Calculated properties

When SnSO4 [P-1] is calculated with r2SCAN+rVV10, the vibrational contribution to the free energy at 50 K is 84 meV per atom, the vibrational contribution to the free energy at 100 K is 80 meV per atom, the vibrational contribution to the free energy at 200 K is 67 meV per atom, the vibrational contribution to the free energy at 298 K is 47 meV per atom, the vibrational contribution to the free energy at 600 K is -46 meV per atom and the vibrational contribution to the free energy at 1000 K is -222 meV per atom. We ran r2SCAN+rVV10 on CuBiSe2 [No. 62] and found that its vibrational contribution to the free energy at 50 K is 20 meV per atom, its vibrational contribution to the free energy at 100 K is 13 meV per atom, its vibrational contribution to the free energy at 200 K is -15 meV per atom, its vibrational contribution to the free energy at 298 K is -55 meV per atom, its vibrational contribution to the free energy at 600 K is -220 meV per atom and its vibrational contribution to the free energy at 1000 K is -500 meV per atom. We ran r2SCAN+rVV10 on Ba2TeS [No. 194] and found that its vibrational contribution to the free energy at 50 K is 18 meV per atom, its vibrational contribution to the free energy at 100 K is 11 meV per atom, its vibrational contribution to the free energy at 200 K is -18 meV per atom, its vibrational contribution to the free energy at 298 K is -59 meV per atom, its vibrational contribution to the free energy at 600 K is -229 meV per atom and its vibrational contribution to the free energy at 1000 K is -515 meV per atom. When GaBiSr2S5 [No. 36] is calculated with r2SCAN+rVV10, the vibrational contribution to the free energy at 50 K is 32 meV per atom, the vibrational contribution to the free energy at 100 K is 28 meV per atom, the vibrational contribution to the free energy at 200 K is 8 meV per atom, the vibrational contribution to the free energy at 298 K is -22 meV per atom, the vibrational contribution to the free energy at 600 K is -157 meV per atom and the vibrational contribution to the free energy at 1000 K is -395 meV per atom. When Mg2K2Si2O7 [No. 162] is calculated with r2SCAN meta-GGA, the vibrational contribution to the free energy at 50 K is 79 meV per atom, the vibrational contribution to the free energy at 100 K is 78 meV per atom, the vibrational contribution to the free energy at 200 K is 72 meV per atom, the vibrational contribution to the free energy at 298 K is 58 meV per atom, the vibrational contribution to the free energy at 600 K is -17 meV per atom and the vibrational contribution to the free energy at 1000 K is -169 meV per atom. When cubic CrN is calculated with r2SCAN meta-GGA, the vibrational contribution to the free energy at 50 K is 75 meV per atom, the vibrational contribution to the free energy at 100 K is 75 meV per atom, the vibrational contribution to the free energy at 200 K is 70 meV per atom, the vibrational contribution to the free energy at 298 K is 59 meV per atom, the vibrational contribution to the free energy at 600 K is -11 meV per atom and the vibrational contribution to the free energy at 1000 K is -157 meV per atom. When AgYTe2O8 [No. 82] is calculated with r2SCAN meta-GGA, the vibrational contribution to the free energy at 50 K is 62 meV per atom, the vibrational contribution to the free energy at 100 K is 60 meV per atom, the vibrational contribution to the free energy at 200 K is 48 meV per atom, the vibrational contribution to the free energy at 298 K is 28 meV per atom, the vibrational contribution to the free energy at 600 K is -70 meV per atom and the vibrational contribution to the free energy at 1000 K is -255 meV per atom. We ran r2SCAN+U+rVV10 on WCl3 [No. 1] and found that its vibrational contribution to the free energy at 50 K is 36 meV per atom, its vibrational contribution to the free energy at 100 K is 32 meV per atom, its vibrational contribution to the free energy at 200 K is 14 meV per atom, its vibrational contribution to the free energy at 298 K is -15 meV per atom, its vibrational contribution to the free energy at 600 K is -144 meV per atom and its vibrational contribution to the free energy at 1000 K is -374 meV per atom. When CdIn2S4 [Fd-3m] is calculated with r2SCAN meta-GGA, the vibrational contribution to the free energy at 50 K is 34 meV per atom, the vibrational contribution to the free energy at 100 K is 30 meV per atom, the vibrational contribution to the free energy at 200 K is 11 meV per atom, the vibrational contribution to the free energy at 298 K is -18 meV per atom, the vibrational contribution to the free energy at 600 K is -149 meV per atom and the vibrational contribution to the free energy at 1000 K is -382 meV per atom. We ran r2SCAN meta-GGA on Mg2HgCdS4 [I-42m] and found that its vibrational contribution to the free energy at 50 K is 37 meV per atom, its vibrational contribution to the free energy at 100 K is 32 meV per atom, its vibrational contribution to the free energy at 200 K is 13 meV per atom, its vibrational contribution to the free energy at 298 K is -16 meV per atom, its vibrational contribution to the free energy at 600 K is -146 meV per atom and its vibrational contribution to the free energy at 1000 K is -377 meV per atom. When VOF3 [No. 14] is calculated with r2SCAN+rVV10, the vibrational contribution to the free energy at 50 K is 69 meV per atom, the vibrational contribution to the free energy at 100 K is 68 meV per atom, the vibrational contribution to the free energy at 200 K is 58 meV per atom, the vibrational contribution to the free energy at 298 K is 41 meV per atom, the vibrational contribution to the free energy at 600 K is -48 meV per atom and the vibrational contribution to the free energy at 1000 K is -220 meV per atom. We ran r2SCAN meta-GGA on Ni2BaGe [No. 59] and found that its vibrational contribution to the free energy at 50 K is 27 meV per atom, its vibrational contribution to the free energy at 100 K is 21 meV per atom, its vibrational contribution to the free energy at 200 K is -1 meV per atom, its vibrational contribution to the free energy at 298 K is -35 meV per atom, its vibrational contribution to the free energy at 600 K is -182 meV per atom and its vibrational contribution to the free energy at 1000 K is -436 meV per atom.